Calculated properties

HSE06 hybrid DFT predicts that V_N near the SiO2/GaN(1-100) interface (in GaN, 3.4 Å from interface 2, bonded to 4 Ga atoms) (remark: one site in one model) has an integrated spin density in charge state 0 of 1 μ_B, a minimum Ga–Ga distance across the vacancy (q = 0) of 2.87 angstrom and a highest Hirshfeld atomic spin density, on Ga, q = 0 of 0.20 μ_B. r2SCAN meta-GGA predicts that a Ga atom (bonded to 4 O; 3.74 Å from the defect) at an O vacancy (charge 0; the missing O was bonded to 1 Ga and 2 Zn; nearest metals Ga at 1.6 Å, Zn at 1.6 Å, Zn at 2.8 Å, Zn at 3.0 Å and Zn at 3.3 Å) in amorphous multicomponent oxide with In, Ga and Zn cations in a mole ratio of 2:1:1 (remark: not checked against measurements; a learned potential made the glass; with the core hole its sign may differ) has a Ga 1s BE shift (initial state only) vs. mean Ga BE of the defect-free film of -0.24 eV and an initial-state chemical shift of the Ga 1s XPS binding energy from the same atom's defect-free value of 0.00 eV. PBEsol on r2SCAN+rVV10 geometries gives an unsupported 6-cation-layer slab model of the (11-20) surface of α-Al2O3 (corundum, R-3c) (indices referred to a 4.8 × 4.8 × 13.0 Å cell, 1 O adsorbed as peroxide per 36 Å² surface cell on each side) (remark: not checked against measurements) a surface energy σ (mean of both faces, relative to the crystal and free O2 at 0 K) of 2.22 J m-2, a total energy minus the energies of α-phase bulk (corundum, R-3c) and isolated O2 at 0 K of 410.3 meV per cation, an energy change on O2 uptake by the bare film to form peroxide, per oxygen atom added (negative if favored) of 0.140 eV and a magnitude of the vacuum-level step across the film of 0.00 eV. r2SCAN+rVV10 predicts that AlN (wurtzite), Sc content 16.7% of all cation sites, Sc in alternate (0001) layers only (σ = 0, Al40Sc8N48 cell, lowest unconstrained +P → −P path found for 48 f.u.) (remark: not checked against measurements) has an energy barrier to polarisation reversal, ΔE_b of 81.3 meV per formula unit.